Task: estimate the GGA-PBEsol result for Hf3Pd2In3 [P-62m].
Answer: formation energy per atom -0.50 eV per atom

Task: estimate the BEEF-vdW result for Sr4Ca3Au2 [C2/m] (remark: doubtful: it includes the strain energy of another functional's geometry).
Answer: formation energy per atom -0.39 eV per atom

Q: What does GGA-PBEsol give for Ca2MnV2O8 [C2/m]?
A: The formation energy per atom is -2.58 eV per atom.

Q: What does vdW-DF-C09 give for Tl2LiAgIBrCl2 [Pmm2]?
A: The formation energy per atom is -1.15 eV per atom.

Task: estimate the HSE result for ScWO4 [Cmmm] (remark: doubtful: it includes the strain energy of another functional's geometry).
Answer: formation energy per atom -2.67 eV per atom

Q: What does vdW-DF-C09 give for ordered Mg0.2Cd0.4Hg0.4O [C2/m] (remark: doubtful: it includes the strain energy of another functional's geometry)?
A: The formation energy per atom is -1.47 eV per atom.

Task: estimate the GGA-PBEsol result for ordered Rh5Si0.5Ge2.5 [Pm].
Answer: formation energy per atom -0.55 eV per atom

Q: What does PET-OMAD-S+D3(BJ) (machine-learned potential) give for a 2D slab of HfZr2S3Se3 [R3] (1 monolayer)?
A: The formation energy per atom is -1.34 eV per atom.

Q: What does r²SCAN give for Si2CGe [C2/m] (remark: doubtful: it includes the strain energy of another functional's geometry)?
A: The formation energy per atom is 0.41 eV per atom.

Q: What does PET-OMat-S (machine-learned potential) give for U3FePt2Ga3 [P-6]?
A: The formation energy per atom is -0.52 eV per atom.

Q: What does SevenNet-0 (machine-learned potential) give for CaZnCdTeO6 [R3]?
A: The formation energy per atom is -1.60 eV per atom.

Task: estimate the r2SCAN+D3(BJ) result for SbS2 [C2/m].
Answer: formation energy per atom -0.34 eV per atom

Q: What does GGA-PBEsol give for PdAuSn6Sb2 [C2]?
A: The formation energy per atom is -0.18 eV per atom.

Q: What does HSE give for ZrPtGe [Pnma] (remark: doubtful: it includes the strain energy of another functional's geometry)?
A: The formation energy per atom is -1.18 eV per atom.

Task: estimate the r²SCAN result for Mg6AuZn [I4/mmm].
Answer: formation energy per atom -0.18 eV per atom

As measured, BaSn3 (P63/mmc) has a formation enthalpy of -46.5 kcal/mol, or -0.504 eV/atom (298 K).
Q: What does GGA-PBEsol give for BaSn3 [I4/mmm]?
A: The formation energy per atom is -0.52 eV per atom.

Task: estimate the SG4 result for LaRuIrB2 [I-4m2].
Answer: formation energy per atom -0.58 eV per atom

Q: What does r²SCAN give for ordered Na0.5Li0.5H3Si2O6 [Cc]?
A: The formation energy per atom is -2.19 eV per atom.

Q: What does r²SCAN give for a 2D slab of MnCoNiSe3 [P2_1/m] (1 monolayer) (remark: doubtful: it includes the strain energy of another functional's geometry)?
A: The formation energy per atom is -0.37 eV per atom.

Q: What does GGA-PBEsol give for RhPt3Sb8 [R-3]?
A: The formation energy per atom is -0.48 eV per atom.

Q: What does r2SCAN+SOC give for CaHgSn [P6_3mc] (remark: doubtful: it includes the strain energy of another functional's geometry)?
A: The formation energy per atom is -0.65 eV per atom.

Q: What does r2SCAN+rVV10 give for ordered TlTa0.5Nb0.5OBr4 [P1] (remark: doubtful: it includes the strain energy of another functional's geometry)?
A: The formation energy per atom is -1.63 eV per atom.

Q: What does GGA-PBEsol give for Na2ScSbS4 [P2/m]?
A: The formation energy per atom is -1.23 eV per atom.

Task: estimate the SCAN+rVV10 result for Ga6P5As [C2] (remark: doubtful: it includes the strain energy of another functional's geometry).
Answer: formation energy per atom -0.43 eV per atom